DFT results

With EAM (force field), we obtain for Co2PdNi3 in P3m1 an elastic stiffness constant C44 of 56.02 GPa, a Poisson's ratio (Hill) of 0.333, a longitudinal wave speed cL in a polycrystal of 5.217 km/s, an aggregate shear-wave velocity VS of 2.612 km/s and a Debye temperature from elastic wave velocities of 383.2 K.
With CHGNet 0.3.0 (machine-learned potential), we obtain for AgCd in P-6m2 an elastic stiffness constant C44 of 7.98 GPa, a Poisson's ratio (Hill) of 0.441, a longitudinal wave speed cL in a polycrystal of 2.675 km/s, an aggregate shear-wave velocity VS of 0.871 km/s and a Debye temperature from elastic wave velocities of 109.4 K.